First-principles data

* MnPt5Si in P4/mmm, #123: r2SCAN meta-GGA site magnetic moment (max.) 4.10 μB, volume magnetization μ0M 0.48 T, spin polarization ratio at the Fermi energy (absolute value) 18 %, magnetic energy difference ΔE = E_other − EFM (lowest-energy other order) 40 meV per magnetic atom
* Rb2Ba6Sb5HO in I4/mcm: r2SCAN+rVV10 cell volume per atom 36 Å^3/atom
* 2H-WSe2, temperature: 300, carriers: holes, doping: 19: r2SCAN's bands with HSE06's correction to the gap (with spin-orbit coupling) theoretical band gap including spin-orbit coupling 1.43 eV; vs experiment: band gap = 1.2 eV (n-type)
* RuAsS in P2_1, #4: G0W0 with spin-orbit coupling theoretical band gap 0.6 eV; vs experiment: RuAsS (arsenopyrite type, P21/c): optical gap = 1.2 eV (298 K, approximate, diffuse reflectance)
* Bi3Te2Se2 in C2/m, #12: r2SCAN+rVV10 net magnetic moment μ 0.0 μB/atom
* Ba3Lu2O6 in I4/mmm, #139: a search for surface states (r2SCAN) (remark: may differ on a face or cut of like energy) theoretical extension of empty surface states into the gap from the conduction band edge 0.00 eV, theoretical band gap narrowing due to occupied surface states 0.11 eV, theoretical energy range of the band gap covered by surface states 0.11 eV
* NiSnF4 in C2/c, #15: HSE06 hybrid DFT theoretical minimum direct band gap 4.31 eV, density 5.18 g/cm3, energy relative to the most stable decomposition products 39 meV atom⁻¹
* AgCu2SbSe4 in I-42m, #121: r2SCAN meta-GGA cell volume per atom 24 Å^3/atom
* 4H-Ge, substitutional Cr: the study of a defect in HSE06 (with r2SCAN's lattice and size correction) EA − E_VBM of the defect (HSE06) 0.28 eV, deepest defect energy level above the VBM or below the CBM, whichever is closer (DFT-HSE06) 0.28 eV
* BaNd2CoO5 in Immm: HSE06 hybrid DFT (remark: 4f levels left out) theoretical band gap 3.0 eV
* Li3ScCl6 in C2, #5: r2SCAN meta-GGA theoretical band gap 4.4 eV
* Zr2Al3C4 in P63/mmc: r2SCAN meta-GGA net magnetic moment μ 0.0 μB/atom